Computed values

When rhombohedral CsBiIn2Br6 (space group R3) is calculated with r²SCAN, the hole effective mass mh* harmonically averaged over directions is 0.878 m_e.
Measurements on NaIO3 (orthorhombic, Pnma) find a density of 4.277 g/cm³ (290.65 K). When rhombohedral NaIO3 (space group R3c) is calculated with r²SCAN, the D_calc is 4.214 g cm⁻³, the mean nearest-neighbour (NN) spacing is 1.940 Å, the a-axis length is 5.700 Å, the length of lattice vector c is 16.63 Å and the mean distance d_avg of the 6 nearest atoms from the Na site is 2.496 Å.
When hexagonal MgTa2C (space group P6_3/mmc) is calculated with r²SCAN, the heat of formation is -0.37 eV per atom.
When tetragonal MgAgP (space group P4/nmm) is calculated with HSE, the B0 is 83 GPa.
We ran GGA-PBEsol on AuInSn (space group P2/m) and found that its lowest zone-center optical phonon frequency (negative if imaginary) is 34.70 cm^-1, its electron-phonon coupling constant λ is 0.854 and its mean free path of electrons at 300 K is 5.767 nm.
When cubic Ba2Au (space group Fm-3m) is calculated with DFT-LDA, the DOS near EF (about ±0.2 eV) is 1.110 states/eV per atom and the average band velocity magnitude at EF is 4.183 10⁵ m/s.
We ran HSE on rhombohedral In4BP5 (space group R3m) and found that its cell volume per atom is 22.9 Å^3/atom.
We ran optB88-vdW on monoclinic Rb2Cd2SSe2 (space group C2/m) (remark: doubtful) and found that its hole effective mass mh* harmonically averaged over directions is 0.725 m_e.
When rhombohedral SnCd3SSe3 (space group R3m) (P = 0.5 GPa) is calculated with r²SCAN, the ΔV/V is -0.720 %.
When Ag2CdGeTe4 (space group I-42m) is calculated with PET-OMAD-S (machine-learned potential), the cell volume per atom is 31.4 Å^3/atom.
When tetragonal LuMn2Si2 (space group I4/mmm) is calculated with LDA+U, the magnetic moment is 0.62 μB per atom.
We ran DFT-LDA on hexagonal BaMgSe2 (space group P6_3/mmc) (remark: doubtful: it includes the strain energy of another functional's geometry) and found that its heat of formation is -1.58 eV per atom.